First-principles data

## Fe1 La2 Li1 O6 in R$\bar{3}$, point defect K$_{\mathrm{La}}$, 1 in 8
r²SCAN results
remark: not the ground state
lattice constant a: 5.444 Å
lattice constant c: 13.13 Å
mean distance from the doped site to its 9 nearest neighbours: 2.754 Å
change in volume per atom: 0.202 %

## β-MgMoO$_4$, point defect Mn$_{\mathrm{Mo}}$ (site 2 of 2), 1 in 4
r²SCAN results
lattice constant a: 10.15 Å
lattice constant b: 9.293 Å
lattice constant c: 6.954 Å
mean distance from the doped site to its 4 nearest neighbours: 1.649 Å
change in volume per atom: -1.994 %

## δ-AuSn, point defect Pd$_{\mathrm{Sn}}$, 6.25% Pd
r²SCAN results
lattice constant a: 4.307 Å
lattice constant c: 5.654 Å
mean distance from the doped site to its 6 nearest neighbours: 2.819 Å
change in volume per atom: -1.532 %

## In2SeS in P63mc, Ga substituting for In (site 1 of 4), 1 in 24
r2SCAN+D3(BJ) results
lattice constant a: 3.936 Å
lattice constant c: 33.11 Å
mean distance from the doped site to its 4 nearest neighbours: 2.506 Å
change in volume per atom: -0.763 %

## Mg2GaPN4 in Pmn21
HSE06 results
lattice constant a: 6.137 Å
lattice constant b: 5.628 Å
lattice constant c: 5.072 Å
density: 3.893 g/cm³
mean distance to the nearest neighbour: 1.777 Å
mean distance from Mg to its 4 nearest neighbours: 2.059 Å

## La1 O3 Y1 in P6/mmm, point defect F$_{\mathrm{O}}$, 1 in 18
r²SCAN results
lattice constant a: 6.117 Å
lattice constant c: 6.353 Å
mean distance from the doped site to its 4 nearest neighbours: 2.467 Å
change in volume per atom: -0.052 %

## B3 Ru2 in P6$_3$/mmc, point defect Sc$_{\mathrm{Ru}}$, 1 in 16
r²SCAN results
lattice constant a: 2.909 Å
lattice constant c: 12.97 Å
mean distance from the doped site to its 7 nearest neighbours: 2.309 Å
change in volume per atom: 1.395 %

## O8 Ta2 Zn3 in C2/c, point defect Pd$_{\mathrm{Ta}}$, 1 in 4
r²SCAN results
lattice constant a: 8.835 Å
lattice constant b: 8.368 Å
lattice constant c: 9.493 Å
mean distance from the doped site to its 6 nearest neighbours: 1.980 Å
change in volume per atom: -1.226 %

## Al2 P1 Sb1 in R3m
r²SCAN results
lattice constant a: 4.116 Å
lattice constant c: 40.54 Å

## Ag1 Al3 Ga2 Li3 in P$\bar{6}$2m
r²SCAN results
lattice constant a: 7.474 Å
lattice constant c: 2.975 Å
density: 4.028 g/cm³
mean distance to the nearest neighbour: 2.670 Å
mean distance from Ag to its 11 nearest neighbours: 2.769 Å

## Si2 Y1 in Fddd
PBEsol results
lattice constant a: 5.528 Å
lattice constant b: 5.535 Å
lattice constant c: 14.68 Å
density: 4.291 g/cm³
mean distance to the nearest neighbour: 2.561 Å
mean distance from Si to its 3 nearest neighbours: 2.355 Å
experimental value: Si2 Y1 (orthorhombic, distorted ThSi2 type, Imma): density = 4.5 g/cm³

## Hg7 S1 Te6 in I$\bar{4}$m2, point defect Al$_{\mathrm{Hg}}$ (site 4 of 4), 1 in 14
r²SCAN results
lattice constant a: 4.595 Å
lattice constant c: 44.97 Å
mean distance from the doped site to its 4 nearest neighbours: 2.657 Å
change in volume per atom: -0.384 %

## ZrCo3Ni3Ge6 in P31m
r²SCAN results
lattice constant a: 5.057 Å
lattice constant c: 7.695 Å

## LaAuInGa2 in Imm2
r²SCAN results
lattice constant a: 4.385 Å
lattice constant b: 4.498 Å
lattice constant c: 11.22 Å
density: 8.853 g/cm³
mean distance to the nearest neighbour: 2.723 Å
shortest distance between two atoms: 2.482 Å

## ZrMoS2Te2 in P3m1
r2SCAN+rVV10 results
lattice constant a: 3.546 Å
lattice constant c: 13.21 Å

## Cl3 Li1 Zn1 in Cmc2$_1$, point defect Ga$_{\mathrm{Zn}}$, 1 in 6
r2SCAN+D3(BJ) results
lattice constant a: 3.664 Å
lattice constant b: 19.04 Å
lattice constant c: 6.159 Å
mean distance from the doped site to its 4 nearest neighbours: 2.421 Å
change in volume per atom: 0.638 %

## scheelite-type YVO$_4$, point defect Cd$_{\mathrm{V}}$, 1 in 4
r²SCAN results
lattice constant a: 5.167 Å
lattice constant c: 11.28 Å
mean distance from the doped site to its 4 nearest neighbours: 2.141 Å
change in volume per atom: 6.127 %

## Ti3MoC3N in R3m
r²SCAN results
lattice constant a: 3.043 Å
lattice constant c: 29.91 Å

## auricupride (AuCu$_3$), point defect Pb$_{\mathrm{Au}}$, 1 in 8
r²SCAN results
lattice constant a: 3.758 Å
mean distance from the doped site to its 12 nearest neighbours: 2.717 Å
change in volume per atom: 2.003 %

## Ba1 Se2 Zn1 in Pnma
HSE06 results
lattice constant a: 7.281 Å
lattice constant b: 4.230 Å
lattice constant c: 15.39 Å
density: 5.053 g/cm³
mean distance to the nearest neighbour: 2.618 Å
shortest distance between two atoms: 2.374 Å

## Al2 Ga1 In1 S6 in R3, point defect Sn$_{\mathrm{Al}}$ (site 1 of 2), 1 in 6
r²SCAN results
lattice constant a: 6.256 Å
lattice constant c: 17.01 Å
mean distance from the doped site to its 6 nearest neighbours: 2.667 Å
change in volume per atom: 3.363 %

## B20 MnGe
PBEsol results
lattice constant a: 4.680 Å
density: 8.266 g/cm³
mean distance to the nearest neighbour: 2.385 Å
mean distance from Ge to its 13 nearest neighbours: 2.689 Å
experimental value: a = 4.795 Å (B20 (FeSi type), X-ray powder diffraction)

## thortveitite-type In$_2$Si$_2$O$_7$, point defect As$_{\mathrm{O}}$ (site 3 of 3), 1 in 28
r²SCAN results
lattice constant a: 6.721 Å
lattice constant b: 8.794 Å
lattice constant c: 4.739 Å
mean distance from the doped site to its nearest neighbour: 2.214 Å
change in volume per atom: 3.523 %

## Br6 Tl2 Zr1 in R$\bar{3}$, point defect Sc$_{\mathrm{Zr}}$, 1 in 4
r2SCAN+rVV10 results
lattice constant a: 7.373 Å
lattice constant c: 18.01 Å
mean distance from the doped site to its 6 nearest neighbours: 2.626 Å
change in volume per atom: -1.024 %